DFT results

Calculations on the etch step (*Si)SiF3 + HF(g) → *SiH + SiF4(g) (HF breaking the last Si-Si back bond; once the site has reacted with 2 HF) on H-terminated Si(110) (one H per surface Si atom) (cell area 1.25 nm²) with transition-state theory on r2SCAN+rVV10 (remark: this method missed its lab check on barriers) yield a log10(r/s⁻¹) for barrier crossing per vacant site from the gas at 1 Torr and 25 °C of -18.5, a log10(r/s⁻¹) for barrier crossing per vacant site from the gas at 1 Torr and 250 °C of -9.5, a log10(r/s⁻¹) for barrier crossing per vacant site from the gas at 1 Torr and 600 °C of -4.6, a log₁₀[k(25 °C)/s⁻¹] for reaction from the adsorbed complex of -12.8 and a log₁₀[k(250 °C)/s⁻¹] for reaction from the adsorbed complex of -2.5.